Computed values

Calculations on HfTiRu2 (space group Fm-3m) (+1.2% biaxial strain in the (001) plane) with LDA yield a density of states within about 0.2 eV of the Fermi energy of 0.234 states/eV per atom. With PBEsol, we obtain for dipotassium tellurate (K2TeO4) (space group I4/mmm) a calculated minimum direct energy gap of 2.020 eV. In the lab, CuInS2 (chalcopyrite, I-42d) at ambient pressure shows a thermal conductivity of 0.037 W/(cm K). Calculations on roquesite (copper indium sulfide) (at p = 3 GPa) with PBEsol yield a frequency of the lowest Γ-point optical mode (negative values denote imaginary frequencies) of 65.98 cm^-1, a mean phonon thermal conductivity κph at a temperature of 300 K of 10.88 W/m-K, a lattice thermal conductivity perpendicular to the c axis at 300 K of 10.60 W/m-K, a lattice thermal conductivity κL along c at 300 K of 11.45 W/m-K and an isotropic average of the lattice thermal conductivity tensor at 300 K in the absence of isotopic disorder of 10.96 W/m-K. Calculations on SnInF5 (space group Immm) ((001) biaxial strain, ε = +0.75%) with r2SCAN (remark: without LO-TO splitting) yield a top zone-centre optical mode of 576 cm^-1.